When the (110) surface of Li2ZnGe (F-43m) (6.5 Å film) is calculated with DFT-PBEsol, the nearest-neighbor distance averaged over all atoms is 2.570 Å, the z_max − z_min of the slab's atomic positions is 5.286 Å and the separation of the closest pair of atoms is 2.483 Å.